Al3Au2HfPtTi2 [Amm2, #38]
functional: r2SCAN-L
remark: doubtful: it includes the strain energy of another functional's geometry
formation energy: -0.6 eV/atom

Mo3N4Ta4W [I4mm, #107]
functional: DFT-r2SCAN
formation energy: -0.9 eV/atom

AuPd4 [Immm, #71]
functional: DFT-HSE06
remark: doubtful: it includes the strain energy of another functional's geometry
formation energy: 0.0 eV/atom

CuPt2Zn [I4/mmm, #139]
functional: DFT-r2SCAN
formation energy: -0.4 eV/atom

BaBi3 [C2/m, #12]
functional: MACE-MPA-0 (machine-learned potential)
formation energy: -0.5 eV/atom

LiY3 [P6_3/mmc, #194]
functional: DFT-r2SCAN
formation energy: 0.2 eV/atom

ordered In0.2Al0.8Sb [I-4m2, #119]
functional: PET-MAD-S 1.6 (machine-learned potential)
formation energy: -0.3 eV/atom

MoV11 [Immm, #71]
functional: SevenNet-l3i5 (machine-learned potential)
formation energy: 0.0 eV/atom

Cu2ZnGa2S5 [Cm]
functional: rSCAN
remark: doubtful: it includes the strain energy of another functional's geometry
formation energy: -0.8 eV/atom

La4Pd4ZnSn3 [Pm]
functional: PET-MAD-S 1.6 (machine-learned potential)
formation energy: -0.9 eV/atom

Pd2Sn3 [P63/mmc]
functional: DFT (LDA)
formation energy: -0.5 eV/atom

Ba4Sr2AlGaO2 [I4/mmm]
functional: DFT-PBEsol
formation energy: -1.2 eV/atom

Al3Mg2Rh [P6_3/mmc, #194]
functional: OFR2
remark: doubtful: it includes the strain energy of another functional's geometry
formation energy: -0.4 eV/atom

CHfNZr [I-4m2, #119]
functional: MS1
remark: doubtful: it includes the strain energy of another functional's geometry
formation energy: -1.4 eV/atom

Ge2O3 [R-3, #148], ultrathin sheet, 1 layer thick
functional: DFT-r2SCAN
remark: doubtful: it includes the strain energy of another functional's geometry
formation energy: -1.6 eV/atom

BaPbAlBiO6 [F-43m]
functional: BLYP+D3(BJ)
formation energy: -2.1 eV/atom

Cu3Ni2Ru2 [R3m, #160]
functional: DFT-PBEsol
formation energy: 0.2 eV/atom

Ca3ZnAl3Ge2 [P-62m]
functional: DFT-HSE06
remark: doubtful: it includes the strain energy of another functional's geometry
formation energy: -0.5 eV/atom

zinc metasilicate (ZnSiO3) [Pnma, #62]
functional: SevenNet-l3i5 (machine-learned potential)
formation energy: -2.0 eV/atom
measured: ZnSiO3 (phase not stated): formation enthalpy = -294.6 kcal/mol (298 K)

GeO8TiZr2 [Imm2, #44]
functional: DFT-HSE06
formation energy: -2.9 eV/atom

BaGa4O7 [P63/m]
functional: DFT-PBEsol
formation energy: -2.2 eV/atom

SnGeSe2S2 [P1]
functional: rev-vdW-DF2
formation energy: -0.3 eV/atom

Ti5W [Cmmm, #65]
functional: PET-MAD-S 1.6 (machine-learned potential)
formation energy: 0.0 eV/atom

CoPt3Ni4 [P4/mmm]
functional: rVV10
remark: doubtful: it includes the strain energy of another functional's geometry
formation energy: 0.0 eV/atom